DFT results

Calculations on the Sn<sub>Si</sub> defect (next to 3 Pt and 6 Zr) in PtZrSi (P31m) (1 of 9 replaced) with BEEF-vdW yield an energy of substitution of 1.68 eV. Calculations on Ni<sub>2</sub>CoV<sub>3</sub> (P4/mmm) with DFT-PBEsol yield a lowest zone-centre optic mode frequency (negative when imaginary) of 115.2 1/cm. Calculations on GaCoFeSi (110) (F-43m) (7.9 Å thick) with DFT (LDA) yield an E<sub>vac</sub> − E<sub>F</sub> of 5.15 eV. Calculations on the (010) surface of Mg2NiGa3 (Cmcm) (12.7 Å film) with HSE12 yield a near-Fermi-level density of states (DOS, window half-width ≈ 0.2 eV) of 0.296 states/eV per atom. With mBEEF, we obtain for the P<sub>C</sub> defect (site 3 of 7) in V<sub>2</sub>Ta<sub>3</sub>Hf<sub>2</sub>C<sub>7</sub> (R3m) (14.3% P-doped) a near-Fermi-level density of states (DOS, window half-width ≈ 0.4 eV) of 0.443 states/eV per atom. Calculations on Os substituting for Fe in Sc3Fe2Co7 (R-3m) (1 in 6) with MACE-MPA-0 (machine-learned potential) yield an energy of substitution of 0.44 eV. With DFT-HSE06, we obtain for Cu substituting for Au in FrKAu4P2 (I-4m2) (1 in 16) (remark: doubtful: it includes the strain energy of another functional's geometry) an energy of substitution of 0.25 eV. With DFT-HSE06, we obtain for the V<sub>Mo</sub><sup>0</sup> defect in a sheet of MnTeMoO<sub>6</sub> (36-atom simulation cell) (remark: doubtful) an ionization energy of 7.14 eV. Calculations on SrPdSn (P-62m) with PET-OMAD-S (machine-learned potential) yield a K<sub>0</sub> of 64 GPa. Calculations on W2CrS4Se2 (P3m1) with DFT-HSE06 yield a calculated widest band gap in the vicinity of the Fermi level of 1.030 eV and a calculated energy gap between occupied and unoccupied states of 1.030 eV. Calculations on the V<sub>Se</sub><sup>0</sup> defect (site 2 of 8) in W<sub>2</sub>NbTaSe<sub>8</sub> (P3m1) (supercell size: 36 atoms, reference: pure elements) with DFT-r2SCAN (remark: doubtful: it includes the strain energy of another functional's geometry) yield a defect formation energy of 3.50 eV. Calculations on Ru substituting for Fe in FeCo7 (Fm-3m) (1 in 4) with DFT-r2SCAN yield a near-Fermi-level density of states (DOS, window half-width ≈ 0.4 eV) of 0.678 states/eV per atom, an electron spin polarization in an energy window around E<sub>F</sub> of -57.84 % and a largest atomic spin magnetic moment of 2.941 Bohr magnetons.